DFT results

Task: estimate the transition-state theory on r2SCAN+rVV10 result for the reaction [C6H4N3]* + Ru(EtCp)2 → EtCp* + [C6H4N3]Ru(EtCp) (Ru(EtCp)2 = bis(ethylcyclopentadienyl)ruthenium) at a full inhibitor layer of benzotriazole (bound by benzotriazole + OH* → C6H4N3* + H2O; 2.1 per nm²), less one molecule per cell, on amorphous SiO2 with 4.1 OH per nm² (1.45 nm² cell, gas at 10 Pa) (remark: not checked against measurements; from a constrained structure, not a true saddle; one patch of a glass that a learned potential made; the reference layer relaxed to a lower form; the slab has a lower form; with estimated vibrations).
Answer: log10 of the prefactor of the reaction from the adsorbed state in s⁻¹ (250 °C) 13.7 and log10 of the rate constant of the reaction from the adsorbed state in s⁻¹ (250 °C) -10.8

Q: What does transition-state theory on r2SCAN+rVV10 give for the reaction Hf(OtBu)4 → Hf(OtBu)3* + OtBu* (Hf(OtBu)4 = tetrakis(tert-butoxo)hafnium) at a full inhibitor layer of butanal (bound by butanal → C4H7O* + ½ H2; 4.0 per nm²), less one molecule per cell, on bare W(110) (1.48 nm² cell, gas at 10 Pa) (remark: not checked against measurements; from a constrained structure, not a true saddle; with estimated vibrations)?
A: The log10 of the prefactor of the reaction from the adsorbed state in s⁻¹ (250 °C) is 9.8 and the log10 of the rate constant of the reaction from the adsorbed state in s⁻¹ (250 °C) is -15.7.

Q: What does transition-state theory on r2SCAN+rVV10 give for the reaction Ru(tmm)(CO)3 → Ru(tmm)(CO)2* + CO* (Ru(tmm)(CO)3 = tricarbonyl(trimethylenemethane)ruthenium) at a full inhibitor layer of acetic acid (bound by AcOH → C2H3O2* + ½ H2; 7.6 per nm²), less one molecule per cell, on clean (0001) surface of ruthenium (1.57 nm² supercell, gas pressure 10 Pa) (remark: not checked against measurements; from a constrained structure, not a true saddle; the inhibitors move aside, over an unknown barrier; with estimated vibrations)?
A: The log10 of the prefactor of the reaction from the adsorbed state in s⁻¹ (250 °C) is 12.5 and the log10 of the rate constant of the reaction from the adsorbed state in s⁻¹ (250 °C) is -12.3.

Q: What does transition-state theory on r2SCAN+rVV10 give for the reaction Ru(C6H6)(chd) → Ru(C6H6)* + chd (Ru(C6H6)(chd) = (benzene)(1,3-cyclohexadiene)ruthenium) at a full inhibitor layer of acetylacetone (enol) (bound by Hacac + NH2* → C5H7O2* + NH3; 3.4 per nm²) on non-crystalline Si₃N₄ with 4.3 surface NH₂ and 4.3 surface NH per square nanometer (1.16 nm² supercell, gas pressure 10 Pa) (remark: not checked against measurements; a structure isn't fully relaxed; from a constrained structure, not a true saddle; its edge-sharing tetrahedra may be unusually reactive; one patch of a glass that a learned potential made; other bonds change too; the slab has a lower form; with estimated vibrations)?
A: The log10 of the prefactor of the reaction from the adsorbed state in s⁻¹ (250 °C) is 13.3 and the log10 of the rate constant of the reaction from the adsorbed state in s⁻¹ (250 °C) is -56.0.

Q: What does transition-state theory on r2SCAN+rVV10 give for the reaction TiCl4 → TiCl3* + Cl* on amorphous Al₂O₃ film surface with an areal OH density of 7.2/nm² (1.11 nm² supercell, gas pressure 10 Pa) (remark: this method missed its lab check on sticking probabilities; an unconfirmed saddle; one patch of a glass that a learned potential made; other bonds change too; the saddle may be that of another motion; the slab has a lower form; with estimated vibrations)?
A: The log10 of the prefactor of the reaction from the adsorbed state in s⁻¹ (250 °C) is 12.1 and the log10 of the rate constant of the reaction from the adsorbed state in s⁻¹ (250 °C) is 8.6.